DFT results

Nb substituting for Ta (site 2 of 4) in Ta7Mo (P2/m) (1 in 28) was studied in r2SCAN+SOC, where its near-Fermi-level density of states (DOS, window half-width ≈ 0.4 eV) equals 1.170 states/eV per atom.

The (110) surface of InLiK2As2 (Cmce, #64) (4.9 Å film) was studied in optPBE-vdW, where its ionization energy equals 3.40 eV.

Within r2SCAN meta-GGA, a neutral indium vacancy defect (Vac(In)) (site 2 of 5) in In2PAs (Pmm2, #25) (32-atom cell) (remark: doubtful: the moment doesn't fit the electron count, so bands are partly filled on this k-mesh) is found to have a theoretical HOMO-LUMO energy gap ΔEHL of 0.000 eV.

A neutral tin vacancy defect (Vac(Sn)) in SnGa2Sc5 (Fmmm, #69) (32-atom cell, from the pure elements) was studied in DFT (PBEsol), where its defect formation energy equals 3.76 eV.

Copper on the germanium site (Cu(Ge)) in post-perovskite magnesium metagermanate (1 in 6) was studied in optPBE-vdW, where its total magnetic moment per cell equals 1 μ_B and its largest local spin magnetic moment μ_spin equals 0.412 μ_B.

Ti3S5Te (P31m, #157) was studied in r2SCAN+rVV10, where its near-Fermi-level density of states (DOS, window half-width ≈ 0.4 eV) equals 0.245 states/eV per atom.

A sheet of MoMgF6 (C2/m, #12) (1 layer) was studied in HLE16, where its magnetic moment per atom equals 0.25 μB per atom.

A neutral selenium-on-antimony antisite defect (Se(Sb)) (site 1 of 2) in K2Sb2SeTe3 (P1, #1) (32-atom cell) was studied in DD-RSH-CAM, where its theoretical HOMO-LUMO energy gap ΔEHL equals 0.883 eV, its total magnetic moment per cell equals 1 μ_B and its largest local spin magnetic moment μ_spin equals 0.234 μ_B.